Within PET-OMAD-S (machine-learned potential), V6C3B (R3) is found to have a shear modulus (VRH average) of 131.4 GPa, an aggregate Young's modulus Y (VRH) of 334.2 GPa, an elastic modulus C11 of 398.6 GPa, an elastic modulus C12 of 159.4 GPa, an elastic modulus C13 of 170.7 GPa and an elastic modulus C33 of 399.8 GPa. Within r2SCAN, ScLu2O2 (I4/mmm) (at the lattice parameters of Lu2BiO2) (remark: doubtful: a control may not isolate what it is meant to, or may not be quite as described) is found to have a shear modulus (VRH average) of 23.84 GPa and an aggregate Young's modulus Y (VRH) of 60.83 GPa.